Computed values

Crystal; Case; Functional; Remark; Total energy difference with respect to the Pca2_1 ferroelectric film [meV per formula unit]
HfO2 with the monoclinic P21/c crystal structure; polar-phase (101) in-plane lattice, ε_∥ = -2%, this phase in its lowest-energy epitaxial orientation; HSE06 on r2SCAN+rVV10 geometries; "not checked against measurements; the monoclinic phase is strongly distorted"; -15.9